We ran PBEsol on HSE06 geometries on a Ta–La defect pair (Ta(Hf)–La(Hf)) in hafnium zirconate [Pc, no. 7] (polar orthorhombic phase, Hf and Zr in alternate (001) planes, charge +1, spin 1/2, about C1 symmetry, nucleus: Zr with 7 O at 2.01 to 2.33 Å, 2.1 Å from the atom with the most spin) (remark: a lower, rearranged state exists; the isotropic part is numerically unsure by about 3 MHz; the isotropic part lacks core polarization) and found that its ⁹¹Zr isotropic hyperfine coupling constant is 9.66 MHz. We ran DD-PBE0 on HSE06 geometries on F on O's site next to N on O's site in ZrSiO4 [I41/amd] (charge +1, spin 1/2, about Cs symmetry, nucleus: Zr with 6 O at 2.05 to 2.25 Å, 1 N at 2.30 Å and 1 F at 2.34 Å, 2.3 Å from the atom with the most spin) (remark: the isotropic part is numerically unsure by about 3 MHz; the isotropic part lacks core polarization) and found that its ⁹¹Zr isotropic hyperfine coupling constant is 8.43 MHz.